Computed values

clean (110) surface of tungsten, surface W atom (bonded to 10 W, and to N of the adsorbate; 0.1 Å above the adsorbate-free surface's top heavy atom) beside intact adsorbed NF3, adsorbed at a surface density of 0.88 × 10¹⁴ per cm² by PBEsol ΔSCF on r2SCAN+rVV10 geometries (remark: its lab check passed, but had no case like this; at best metastable, as a reacted form is lower) -> binding energy of the W 4f7/2 photoemission line (zero at the Fermi level, calibrated using one measured line) 31.21 eV, W 4f7/2 core-level shift with respect to the substrate line -0.18 eV